Simulation summary

At the r2SCAN level, CuCd [Fd-3m] shows a DOS within ~0.2 eV of EF of 0.252 states/eV per atom and an average Fermi velocity of 14.15 10⁵ m/s.